DFT results

Formula; System; Functional; Remark; NQCC C_Q for Ga-71 [MHz]
amorphous phase of In-Ga-Zn-O with 1:3:6 cation stoichiometry; Ga atom (bonded to 5 O at 1.90 to 1.98 Å), melt-quench model no. 6, without defects; LAK on r²SCAN geometries; "such values missed their lab check; a learned potential made the glass"; 7.5